Calculated properties

PET-OMat-S (machine-learned potential) gives In2Co2YLa3 in Cm a bulk elastic modulus of 45 GPa.